First-principles data

1. the aqueous equilibrium [Ge(OH)6]²⁻ + C9H7NO ⇌ [Ge(C9H6NO)(OH)5]²⁻ + H2O, ligand, in any protonation state: 8-hydroxyquinolinate: r2SCAN-D4/SMD//B3LYP-D4 with no outer waters (remark: not checked against measurements, and ωB97M-V/SMD's mean absolute error on binding constants is 9.3 log units) base-10 logarithm of the equilibrium constant at 25 °C 0.4
2. reaction [Zr(OH)4(H2O)2] + C6H9N3O2 ⇌ [Zr(C6H8N3O2)(OH)3] + 3 H2O in aqueous solution, ligand, in any protonation state: L-histidinate: PBE0-D3(BJ)/SMD//B3LYP-D4 with no outer waters (remark: not checked against measurements, and ωB97M-V/SMD's mean absolute error on binding constants is 9.3 log units) base-10 logarithm of the equilibrium constant at 25 °C 11.0
3. the aqueous equilibrium [Hf(OH)4(H2O)2] + C6H6O3 ⇌ [Hf(C6H5O3)(OH)3(H2O)2] + H2O, ligand, in any protonation state: maltolate: PBE0-D3(BJ)/SMD//B3LYP-D4 with 12 explicit outer waters (remark: not checked against measurements, and ωB97M-V/SMD's mean absolute error on binding constants is 2.5 log units) base-10 logarithm of the equilibrium constant at 25 °C 7.8
4. conversion of [TeF2(OH)2] to [TeF3(OH)] in water with uptake of HF and release of H2O: r2SCAN-D4/SMD//B3LYP-D4 with no outer waters (remark: not checked against measurements, and ωB97M-V/SMD's mean absolute error on binding constants is 9.3 log units) base-10 logarithm of the equilibrium constant at 25 °C 1.4
5. conversion of [WO3(OH)]⁻ and C3H6O3 into [WO2(C3H4O3)(OH)(H2O)]⁻ in water, ligand, in any protonation state: L-lactate: r2SCAN-D4/SMD//B3LYP-D4 with 12 explicit outer waters (remark: not checked against measurements, and ωB97M-V/SMD's mean absolute error on binding constants is 2.5 log units) base-10 logarithm of the equilibrium constant at 25 °C 8.5
6. the aqueous equilibrium [Hf(OH)4(H2O)2] + C6H13NO4 ⇌ [Hf(C6H10NO4)(OH)(H2O)2] + 3 H2O, ligand, in any protonation state: bicinate: LC-ωPBE-D3(BJ)/SMD//B3LYP-D4 with no outer waters (remark: not checked against measurements, and ωB97M-V/SMD's mean absolute error on binding constants is 9.3 log units) base-10 logarithm of the equilibrium constant at 25 °C 9.3
7. the aqueous equilibrium [Ru(OH)4(H2O)2] + C3H4O4 ⇌ [RuO(C3H2O4)(H2O)3] + 2 H2O, ligand, in any protonation state: malonate: ωB97M-V/SMD//B3LYP-D4 with no outer waters (remark: not checked against measurements, and ωB97M-V/SMD's mean absolute error on binding constants is 9.3 log units) base-10 logarithm of the equilibrium constant at 25 °C 10.7, ΔG°_rxn(25 °C) -60.9 kJ mol⁻¹
8. conversion of [CrO2(OH)2] to [CrO2(C4H5O6)(OH)] in water with uptake of C4H6O6 and release of H2O, ligand, in any protonation state: L-tartrate: ωB97M-V/C-PCM//B3LYP-D4 with no outer waters (remark: not checked against measurements, and ωB97M-V/SMD's mean absolute error on binding constants is 9.3 log units) base-10 logarithm of the equilibrium constant at 25 °C -1.3